Computed values

At the PBE+D3(BJ) level, a sheet of ordered In0.5Ga0.5Se0.5Te0.5 (double layer, interlayer rotation 180°, Te at the In top site) shows a lattice constant a of 4.055 Å, a mean distance to the nearest neighbour of 2.648 Å, a height between the outermost atoms of 13.59 Å and a spacing of the two layers' centres of 8.387 Å.

According to DFT-LDA, Cd2MnNiO4 (space group P3m1, No. 156) (2/2 SL) (remark: not the ground state) has a volume of 13 Å³/atom.

At the rev-vdW-DF2 level, a sheet of bismuth sulfide (double layer, interlayer rotation 180°, S at the Bi top site) shows a calculated band gap of 0.8 eV.

According to DFT-LDA, ZnSnO2 (space group P4/nmm, No. 129) (2/2 SL) has a formation energy of -1.5 eV/atom.

According to DFT-LDA, a sheet of molybdenum diselenide (bilayer, parallel stacking, Se over Mo) (remark: doubtful) has an ionization energy of 5.1 eV.

At the DFT (PBEsol) level, ordered Al0.5Ga0.5P0.5As0.5 (space group R3m, No. 160) (1/1 SL) (remark: doubtful) shows a mean electronic relative permittivity of 10.34 and a long-wavelength refractive index (mean over directions) of 3.216.

According to MACE-MPA-0 (machine-learned potential), LiBiTiSnO6 (space group R3, No. 146) (2/2 SL) has a formation energy of -2.1 eV/atom.

According to PET-OMat-S+D3(BJ) (machine-learned potential), lanthanum yttrium oxide (space group P-3m1, No. 164) (2/2 SL) has a volume of 15 Å³/atom.

At the PBE+D4 level, ordered Cd0.25Mg0.75Se0.5S0.5 (space group Cm, No. 8) (1/1 SL) shows a mean electron effective mass of 0.21 m_e.

According to PET-MAD-S 1.6 (machine-learned potential), Ba2F2BrCl (space group P21/m, No. 11) (2/2 SL) has a bulk modulus of 42 GPa.

According to DFT-LDA, In4Ga2Sb3As3 (space group P-4m2) (1 + 1 superlattice) has a volume of 28 Å³/atom.

At the PBE+D3(BJ) level, a sheet of MoSeTe (bilayer, 0° twist, Se at the hollow site) shows a lattice constant a of 3.393 Å, a mean distance to the nearest neighbour of 2.599 Å, a height between the outermost atoms of 10.13 Å and a spacing of the two layers' centres of 6.638 Å.

According to PBEsol+D3(BJ), a sheet of GaSe (two layers, parallel, Se over Se) has a binding energy of the two layers of 0.355 J/m².

At the DFT (PBE) level, CuAgAl2Se4 (space group Pc) (2 + 2 superlattice) shows a volume of 24 Å³/atom.

According to DFT (PBEsol), ordered Al0.5Ga0.5P (space group P-4m2, No. 115) (4/4 SL) (remark: doubtful) has a mean electron effective mass of 0.37 m_e.

At the DFT (PBEsol) level, MgGeAsP (space group P-4, No. 81) (2/2 SL) shows a volume of 23 Å³/atom.